compound	space group	case	method	remark	result
reaction IrCp(CO)2* + O* → Ir(cyclo[CCHCHCHCH])(CO)2* + OH* on Ir(111) precovered with 7.4 O per nm²	-	periodic surface cell of 1.61 square nanometres	harmonic transition-state theory on r²SCAN+rVV10//rev-vdW-DF2	the same calculation in rev-vdW-DF2 missed its lab check on clean surfaces' barriers; may be too fast, as any rise to the separated fragments isn't counted	common logarithm of the rate constant of the forward reaction in s⁻¹ per site, at 200 °C and unit coverages -5.0; common logarithm of the rate constant of the forward reaction in s⁻¹ per site, at 300 °C and unit coverages -1.9; common logarithm of the rate constant of the forward reaction in s⁻¹ per site, at 400 °C and unit coverages 0.3
one Ru atom filling a single Ni vacancy 1.4 Å beneath the Al-terminated (100) facet of NiAl	-	-	rev-vdW-DF2	-	vertical position of Ru above the clean surface's outermost atoms -1.18 Å; displacement Δr of Ru from its nominal lattice site 0.18 Å; nearest-neighbor Ru–Al distance 2.47 Å; nearest-neighbor Ru–Ni distance 2.87 Å; Ru Bader charge -2.79 e; maximum host-atom displacement 0.12 Å
HfZrO₄ (hafnium zirconium oxide)	Pc	pair made of a H interstitial defect and an Y dopant on a Hf site (Hᵢ–Y_Hf), polar orthorhombic phase, Hf and Zr in alternate (001) planes, charge -1, spin 1/2, about C1 symmetry, nucleus: Zr with 7 O at 2.03 to 2.30 Å, 3.55 Å from the atom with the most spin	DD-PBE0 on HSE06 geometries	hardly checked against measurements for such a metal; this charge is never the stable one; much of the isotropic part may be the PAW potential's error; the isotropic part is numerically unsure by about 3 MHz; the orbital term is left out, and may be large; the isotropic part lacks core polarization	⁹¹Zr isotropic hyperfine coupling constant -11.1 MHz
polar orthorhombic (Pca21) ZrO2 with Al on 6.25% of the cation sites and Cl on 3.12% of the anion sites	-	stress-free, one quasi-random Zr30Al2O62Cl2 cell	r²SCAN+rVV10	-	average Born effective charge of Al 3.32 e; average Born effective charge of Zr 5.35 e; average Born effective charge of O -2.66 e; average Born effective charge of Cl -1.14 e
the reaction HCOOH* → COOH* + H* on Mo(321) precovered with 2.4 (Cp) per nm²	-	1.67 nm² cell	harmonic transition-state theory on r²SCAN+rVV10//rev-vdW-DF2	the same calculation in rev-vdW-DF2 missed its lab check on clean surfaces' barriers; the layer has a lower arrangement that the search missed; the barrier may be far too high, as the path may not begin at the reactant's lowest pose; any barrier to entering the layer is left out	log10 of the reactive sticking coefficient at 300 °C, neglecting site blocking by the layer 0.0
fluorite CaF₂	-	Taᵢ diffusion, path: the lowest for long-range travel, charge +2	HSE06	the supercell may bias an open shell's anisotropy; not checked against measurements	biaxial strain sensitivity of the activation energy for migration, (001) plane, tension positive, signed minimum over orientations -160 meV/%; highest slope of migration energy vs. tensile biaxial strain in the (001) plane among hop orientations -58 meV/%; minimum strain derivative of the migration barrier over orientations, uniaxial stress along [110] (tensile strain positive) -72 meV/%; highest change in migration barrier per unit tensile strain over all orientations, uniaxial stress along [110] 30 meV/%
Si(100)-(2×1), with one F on each dimer atom	-	surface F atom (bonded to Si of the adsorbate; 0.1 Å above the adsorbate-free surface's top heavy atom) beside reacted Si2H6 (split into H4Si (with no bond to the surface) and FH2Si (with F from the slab, on Si)), coverage 0.85 per nm²	r²SCAN on r²SCAN+rVV10 geometries	other products may be lower	initial-state Bader charge of F (no core hole) -0.85 e; Bader charge of F with the core hole (hole charge included) -0.04 e
SiO₂(101) (α-cristobalite, 4.9 NH₂ nm⁻²)	-	surface N atom (bonded to 2 H and Si, and to Hf of the adsorbate; level with the adsorbate-free surface's top heavy atom) beside intact adsorbed HfCl4, coverage = 0.61/nm2	r²SCAN+rVV10	one of several forms of this termination; the surface is metastable, as it has a lower form	d(N–H) 1.02 Å; d(N–Si) 1.76 Å; distance from surface N to the bonded Hf atom of the adsorbate 2.34 Å
corundum (Al₂O₃)	-	Cr dopant on an Al site (CrAl), q = -1, S = 4/2, without phonon–carrier scattering, n_def = 1×10²⁰ cm⁻³	PBEsol (partly with r²SCAN force constants) + T-matrix and Boltzmann transport	the same calculation in r2SCAN missed its lab check on dopants that give free carriers; leaves out scattering by the defect's spin or reorientation; sensitive to a small gap between the defect's levels	mode-averaged phonon scattering rate at 2 THz due solely to defect-induced mass disorder 0.076 ns⁻¹; mode-averaged phonon scattering rate at 3 THz due solely to defect-induced mass disorder 0.47 ns⁻¹; mode-averaged phonon scattering rate at 4 THz due solely to defect-induced mass disorder 2.0 ns⁻¹; mode-averaged phonon scattering rate at 6 THz due solely to defect-induced mass disorder 33 ns⁻¹; mode-averaged phonon scattering rate at 8 THz due solely to defect-induced mass disorder 59 ns⁻¹; mode-averaged phonon scattering rate at 12 THz due solely to defect-induced mass disorder 28 ns⁻¹
CH₂CHCHCH₂(a) → CH₂CHCHCH(a) + H(a) on the Al-terminated (101̄1) face of Ni₂Al₃	-	-	harmonic transition-state theory on optB88-vdW//rev-vdW-DF2	the same calculation in rev-vdW-DF2 missed its lab check on barriers	log10 k_f(200 °C) in s⁻¹ -4.0; log10 k_f(300 °C) in s⁻¹ -1.0; log10 k_f(400 °C) in s⁻¹ 1.2; log10 of the site-normalized backward rate constant in s⁻¹ at unit coverages, 300 °C 1.4; log10 of the reactive sticking coefficient at 300 °C 0.0
amorphous gallium-zinc oxide (1:2 Ga:Zn)	-	Zn atom (bonded to 4 O; 3.65 Å from the defect) at an O vacancy holding one H (charge +1; as H on metal; the missing O was bonded to 1 Ga and 2 Zn; nearest metals Ga at 1.8 Å, Zn at 1.9 Å, Zn at 2.4 Å, Zn at 3.3 Å and Zn at 3.4 Å)	r2SCAN	not checked against measurements; a learned potential made the glass; without the cell's charged background, about 0.2 eV higher per unit of positive charge; with the core hole its sign may differ	initial-state chemical shift of the Zn 1s binding energy from its mean in the defect-free film -0.37 eV; Zn 1s binding energy shift in the initial-state approximation, relative to the same atom without the defect 0.19 eV
HfO₂ (hafnium oxide)	-	primary knock-on oxygen atom, monoclinic baddeleyite, a < b < c, β = 99°, PKA site CN = 4 (Hf), N = 192 atoms, T = 0 K, recoil angle ≈ 3° to [100] and 61° to a bonded neighbor's direction, O atom 2.8 Å ahead at impact parameter 1.1 Å	r²SCAN molecular dynamics	this method missed its lab check in oxides; from the kinematics of one head-on collision with a free atom	minimum incident H ion energy to transfer the threshold displacement energy (any surviving defect) 184 eV; minimum incident He ion energy to transfer the threshold displacement energy (any surviving defect) 64.0 eV; minimum incident B ion energy to transfer the threshold displacement energy (any surviving defect) 42.6 eV; minimum incident F ion energy to transfer the threshold displacement energy (any surviving defect) 41.3 eV; minimum incident Ar ion energy to transfer the threshold displacement energy (any surviving defect) 50.2 eV; minimum incident As ion energy to transfer the threshold displacement energy (any surviving defect) 70.7 eV
an O vacancy in amorphous In-Ga-Zn oxide (In:Ga:Zn = 1:3:2)	-	mean over 4 sites with 2 Ga + 1 Zn around the O site	HSE06	a learned potential made the glass; not checked against measurements; the RPA puts such levels lower in energy	E_CBM − ε(+2/0), with any energy-lowering hop made in each charge state 0.30 eV
protonolysis reaction TaBr₅(g) + CH₃SH(g) → Ta(CH₃S)Br₄(g) + HBr(g)	-	-	transition-state theory with Eckart tunneling on PW6B95-D3(BJ)//ωB97X-D3(BJ)	the same calculation in ωB97M-V missed its lab check on rates	log₁₀[k_∞(100 °C)/(cm³ molec⁻¹ s⁻¹)] -16.7; log₁₀[k_∞(200 °C)/(cm³ molec⁻¹ s⁻¹)] -16.3; log₁₀[k_∞(300 °C)/(cm³ molec⁻¹ s⁻¹)] -15.9; log₁₀[k_∞(400 °C)/(cm³ molec⁻¹ s⁻¹)] -15.6
SiO2 on Si(001) (model 3)	-	Si dangling bond (backed by three Si, a centre of the Pb family) near the interface, 0.9 Å into the Si from interface 1, total charge 0, reaction: Si-H + HCl → Si-Cl + H2	RPBE	one path at one site in one model; not checked against measurements	reactant-state energy measured from the neutral passivated site and a gas-phase HCl molecule at infinite separation 1.28 eV; ΔE_TS relative to a lone neutral passivated DB and HCl gas 2.09 eV; ΔE of the final state (reference: passivated site alone at q = 0 and free HCl) 0.50 eV; asymptotic reaction energy (separated reactants to separated products) -0.15 eV
alpha-MoO₃	Pnma	Au dopant on a Mo site (AuMo)	r²SCAN+rVV10 with HSE06 band edges	spin-orbit coupling matters here, and is left out; less sure for a partly filled d or f shell; the host's gap is unsure	(+1/0) thermodynamic transition level above the valence band edge 1.05 eV; donor ionization energy (+1/0) 2.20 eV; acceptor ionization energy (0/−1) 2.31 eV; (0/−1) thermodynamic transition level below the conduction band edge 0.93 eV; (−1/−3) thermodynamic transition level above the valence band edge 2.35 eV; (−1/−3) thermodynamic transition level below the conduction band edge 0.90 eV